- gamma-Ge3N4 [Fd-3m]: GGA-PBE (remark: doubtful) hole mass (harmonic mean over directions) 0.959 m_e